First-principles data

[DFT-LDA] C5H9I4Hg2NO2 [P1] (remark: doubtful: it includes the strain energy of another functional's geometry): heat of formation = -0.5 eV atom⁻¹
[SOGGA] HfGa2-type TiAl2, at 5 gigapascals: DOS within ~0.4 eV of EF = 0.433 states/eV per atom
[HSE06 hybrid DFT] ReTe2Cl12 [P-1], ε = +2.4% along [001], all other strain components zero: theoretical energy gap = 2.4 eV
[PET-OMAD-S (machine-learned potential)] TaRu5Al4 [P4/mmm]: C44 = 112.7 GPa, isotropic Poisson ratio (VRH) = 0.276, polycrystalline longitudinal elastic wave velocity vl = 6.141 km s⁻¹, polycrystalline transverse sound velocity = 3.416 km s⁻¹, θD^el = 473.7 K
[TASK] Mg4SiGeO8 [F-43m], -0.75% (001) biaxial strain: theoretical energy gap = 6.1 eV
[rVV10] Mo3Se4 [R-3m] (remark: not the ground state): minimum optical phonon frequency ω_min at the Γ point (imaginary modes negative) = 41.56 1/cm
[GFN1-xTB (tight binding)] GaAl3SbAs3 [P3m1], -1.2% (0001) biaxial strain: atomic volume = 23 Å³ per atom
[HISS] body-centered cubic argon: theoretical energy gap = 11.1 eV [experiment: Ar (solid, Fm-3m): band gap 14.16 eV]
[MACE-MPA-0 (machine-learned potential)] Pb3SnS4 [Pmn2_1]: heat of formation = -0.5 eV atom⁻¹
[DFT (PBEsol)] PbCdSn2S4 [I4/mmm]: atomic volume = 23 Å³ per atom
[DFT (PBEsol)] HfZr3SiC2 [Cmcm]: heat of formation = -0.9 eV atom⁻¹
[r2SCAN meta-GGA] FeRhAl2 [P4/mmm]: bulk modulus K = 200 GPa